Calculated properties

a-SiO2 with 1.4 free OH/nm², one impact of a neutral 25 eV Xe atom, impacting along the normal, in-plane distances 0.34 Å from O (0.6 Å below the top) and 1.46 Å from Si (1.2 Å below the top), at 0 K, when the force on the projectile peaks; r²SCAN molecular dynamics (remark: the total energy wasn't well conserved; one trajectory, not a mean; a learned potential made the glass); kinetic energy of the projectile: 17.22 eV